With MACE-MPA-0 (machine-learned potential), we obtain for the neutral V(Ag) defect (next to 6 Ag, 2 Au and 4 Pt) in PtAuAg2 [Pmm2, No. 25] (32-atom simulation cell, with respect to the elemental phases) a formation energy E_f of 0.96 eV.
Calculations on the neutral Cu(i) defect in AsNbO4 [P-1, No. 2] (36-atom simulation cell, with respect to the elemental phases) with PBEsol (remark: doubtful: it includes the strain energy of another functional's geometry) yield a formation energy E_f of 1.87 eV.
Calculations on the neutral V(Zr) defect in HfZrCGe [P-6m2, No. 187] (32-atom simulation cell, with respect to the elemental phases) with PET-MAD-S 1.6 (machine-learned potential) yield a formation energy E_f of 4.47 eV.
With r²SCAN, we obtain for the neutral Ca(i) defect in CaPd2Ga3 [P6/mmm, No. 191] (36-atom simulation cell, with respect to the elemental phases) a formation energy E_f of 1.64 eV.
With PBEsol, we obtain for a neutral Br vacancy (site 2 of 2) in Cs4HClBr2 [P2/m] (32-atom cell, from the pure elements) a formation energy E_f of 4.08 eV.
Calculations on the neutral V(Mn) defect in Zr2MnZn [P4/mmm, No. 123] (32-atom simulation cell, with respect to the elemental phases) with BLYP (remark: doubtful: it includes the strain energy of another functional's geometry) yield a formation energy E_f of 0.72 eV.
Calculations on the neutral V(Zr) defect (site 1 of 3) in Zr5Ge3 [Fmmm, No. 69] (32-atom host supercell, Ge-rich regime) with r²SCAN yield a formation energy E_f of 0.87 eV.
With vdW-DF2, we obtain for a neutral Si vacancy (next to 4 Ge) in SnSi4CGe4 [I-4m2] (50-atom cell, from the pure elements) (remark: doubtful: it includes the strain energy of another functional's geometry) a formation energy E_f of -1.69 eV.
With r2SCAN+SOC, we obtain for the neutral Se(i) defect in Hg2Zn3Se5 [Cm, No. 8] (30-atom simulation cell, with respect to the elemental phases) (remark: doubtful: it includes the strain energy of another functional's geometry) a formation energy E_f of 1.67 eV.
Calculations on the neutral Pt(Al) defect (site 2 of 2) in TaPt12Al3 [P4/mmm, No. 123] (32-atom simulation cell, with respect to the elemental phases) with PBEsol yield a formation energy E_f of 3.06 eV.
Calculations on a neutral As-on-P antisite (next to 3 Al and 1 In) in In4Al4P3As5 [Cm] (32-atom cell, from the pure elements) with SCAN (remark: doubtful: it includes the strain energy of another functional's geometry) yield a formation energy E_f of 0.14 eV.
Calculations on a neutral Ga vacancy in RaGaAs [P3m1] (27-atom cell, from the pure elements) with r²SCAN (remark: doubtful) yield a formation energy E_f of 0.05 eV.
Calculations on the neutral Al(i) defect in Sr2Ga3Al [P-6m2, No. 187] (24-atom simulation cell, with respect to the elemental phases) with r²SCAN yield a formation energy E_f of 1.26 eV.
With HSE06, we obtain for the neutral Bi(Ca) defect in CaLa2CBi [P4/mmm, No. 123] (30-atom simulation cell, with respect to the elemental phases) (remark: doubtful: it includes the strain energy of another functional's geometry) a formation energy E_f of 0.16 eV.
With r²SCAN, we obtain for a neutral Hf vacancy (site 3 of 3) in Hf3MoC2Si2 [P3m1] (32-atom cell, from the pure elements) a formation energy E_f of 4.72 eV.
Calculations on the neutral N(i) defect in PtPd5 [C2/m, No. 12] (36-atom host supercell, Pt-rich regime) with BEEF-vdW (remark: doubtful: it includes the strain energy of another functional's geometry) yield a formation energy E_f of 2.31 eV.